formula	space group	case	functional	work function [eV]
monoclinic In3Se2S2	C2/m	(110) face, 3.7 Å thick film	r2SCAN+rVV10	5.33